Calculated properties

| compound | case | functional | remark | max. C-C bond length (adsorbate) [Å] | maximum C-N bond length within the adsorbate [Å] | d_Ni–N of the adsorbed species [Å] | d_Ni–Cl of the adsorbed species [Å] |
|---|---|---|---|---|---|---|---|
| Ni(tmeda)(C2H5)Cl adsorbed on Ni(111) | tmeda: tetramethylethylenediamine | rev-vdW-DF2 | some starts fell apart, so it may be short-lived | 1.53 | 1.49 | 2.26 | 2.27 |